Computed values

Cs2GaIBr6 (C2/c) was studied in r2SCAN+rVV10, where its E_hull (compound itself excluded from the hull) equals 24 meV atom⁻¹.
Within r2SCAN+rVV10, PbGeS₃ (P2₁, monoclinic) is found to have an E_hull (compound itself excluded from the hull) of 49 meV atom⁻¹.
Within DFT-r2SCAN, the platinum beryllium silicide Pt₂BeSi₃ (P4̄m2, tetragonal) is found to have an E_hull (compound itself excluded from the hull) of 24 meV atom⁻¹ and a DOS at the Fermi level of 0.29 per eV per atom.
Within DFT-r2SCAN, KYGe4 (R-3m) is found to have an E_hull (compound itself excluded from the hull) of 12 meV atom⁻¹.
the cobalt nickel beryllium silicide CoNiBeSi (F4̄3m, cubic) was studied in DFT-r2SCAN, where its E_hull (compound itself excluded from the hull) equals 8 meV atom⁻¹ and its DOS at the Fermi level equals 0.21 per eV per atom.
KGeCl3 (R-3) was studied in r2SCAN+rVV10, where its E_hull (compound itself excluded from the hull) equals 70 meV atom⁻¹.
the lithium nickel arsenide LiNiAs (Pnma, orthorhombic) was studied in DFT-r2SCAN, where its E_hull (compound itself excluded from the hull) equals -21 meV atom⁻¹ and its DOS at the Fermi level equals 0.47 per eV per atom.
Within DFT-r2SCAN, the hafnium copper silicide HfCu₂Si₂ (I4/mmm, tetragonal) is found to have an E_hull (compound itself excluded from the hull) of 21 meV atom⁻¹ and a DOS at the Fermi level of 0.21 per eV per atom.
Within DFT-r2SCAN, Tl₈B₂Se₆BrCl (R3m, rhombohedral) is found to have an E_hull (compound itself excluded from the hull) of 37 meV atom⁻¹.
Within DFT-r2SCAN, BaZn2Ge2 (I4/mmm) is found to have an E_hull (compound itself excluded from the hull) of -32 meV atom⁻¹ and a DOS at the Fermi level of 0.16 per eV per atom.
Within DFT-r2SCAN, SrAu3Ge (I4mm) is found to have an E_hull (compound itself excluded from the hull) of 19 meV atom⁻¹.
Within DFT-HSE06, LiHF₂ (lithium bifluoride) (Pmn2₁, orthorhombic) is found to have an E_hull (compound itself excluded from the hull) of 40 meV atom⁻¹.
MgCdGeSe₄ (Pnma, orthorhombic) was studied in DFT-r2SCAN, where its E_hull (compound itself excluded from the hull) equals 27 meV atom⁻¹.
Within DFT-r2SCAN, the bismuth antimonide Bi₂Sb (P3̄m1, trigonal) is found to have an E_hull (compound itself excluded from the hull) of 83 meV atom⁻¹ and a DOS at the Fermi level of 0.51 per eV per atom.
the ytterbium beryllium silicide YbBe₂Si₂ (C2/m, monoclinic) was studied in DFT-r2SCAN, where its E_hull (compound itself excluded from the hull) equals 23 meV atom⁻¹ and its DOS at the Fermi level equals 0.13 per eV per atom.
Within DFT-r2SCAN, SrPt3In2 (P6mm) is found to have an E_hull (compound itself excluded from the hull) of 4 meV atom⁻¹ and a DOS at the Fermi level of 0.25 per eV per atom.
the lead magnesium selenide PbMgSe₂ (Pmmn, orthorhombic) was studied in rev-vdW-DF2, where its E_hull (compound itself excluded from the hull) equals 49 meV atom⁻¹.
Hg₂AlF₅·2H₂O (I4cm, tetragonal) was studied in r2SCAN+rVV10, where its E_hull (compound itself excluded from the hull) equals -13 meV atom⁻¹.
Within r2SCAN+rVV10, the barium zirconium titanium sulfide Ba₂ZrTiS₆ (I4/m, tetragonal) is found to have an E_hull (compound itself excluded from the hull) of 25 meV atom⁻¹.
Al₂O₂(O₂) (C2/m, monoclinic) was studied in DFT-HSE06, where its E_hull (compound itself excluded from the hull) equals 200 meV atom⁻¹.
the cesium magnesium indium phosphide Cs₂Mg₄In₂P₃ (I4/mmm, tetragonal) was studied in r2SCAN+rVV10, where its E_hull (compound itself excluded from the hull) equals 66 meV atom⁻¹ and its DOS at the Fermi level equals 0.25 per eV per atom.
the sodium barium lanthanum iodide NaBaLaI₆ (P3, trigonal) was studied in r2SCAN+rVV10, where its E_hull (compound itself excluded from the hull) equals 25 meV atom⁻¹.
the Ta-Nb-Al compound Ta₆NbAl (I2₁2₁2₁, orthorhombic) was studied in DFT-r2SCAN, where its E_hull (compound itself excluded from the hull) equals -1 meV atom⁻¹ and its DOS at the Fermi level equals 0.96 per eV per atom.
NaAlSiS4 (I-4) was studied in DFT-r2SCAN, where its E_hull (compound itself excluded from the hull) equals 0 meV atom⁻¹.